First-principles data

Calculations on Sr5Ge3 (space group I4/mcm) with r²SCAN yield a Sr-4d N(EF) per eV per Sr atom of 0.19, a Ge-4s N(EF) per eV per Ge atom of 0.006 and a Ge-4p N(EF) per eV per Ge atom of 0.27. Calculations on NiRh3Ge4 (space group #6) with r²SCAN yield a shear elastic modulus of 77.0 GPa, a Young modulus of 200 GPa, a negative ratio of transverse to axial strain of 0.30, a density of 9.26 g/cm^3, a bulk modulus B of 165 GPa and a universal anisotropy of 0.63. With r²SCAN shifted to the HSE06 gap, we obtain for Sr2ZrF8 (space group I-42m) a n∞ of 1.48, a high-frequency relative permittivity of 2.18, a real part of the complex refractive index at 589 nm of 1.49, a long-wavelength birefringence of 0.000, a double refraction for 589 nm light of 0.000 and a Vd of 90. Calculations on SrAgAl (space group #14) with r²SCAN yield an Ag 4d PDOS per atom integrated over occupied states of 9.8, an occupied Ag 4d band center relative to the Fermi level of -5.33 eV, an Al 3p PDOS per atom integrated over occupied states of 2.9 and an occupied Al 3p band center relative to the Fermi level of -1.88 eV.